Computed values

| compound | symmetry | case | functional | remark | ⁶⁷Zn Fermi contact parameter a [MHz] | axial hyperfine parameter b(⁶⁷Zn) (where A∥ = a + 2b) [MHz] |
|---|---|---|---|---|---|---|
| wurtzite zinc oxide | P63mc | Sn–vacancy defect pair (Sn_Zn–V_Zn), charge +2, spin 1, about Cs symmetry, nucleus: Zn with 4 O at 1.97 to 1.98 Å, 3.55 Å from the atom with the most spin, mean of 2 alike | DD-PBE0 on HSE06 geometries | the isotropic part lacks core polarization | -1.01 | 0.07 |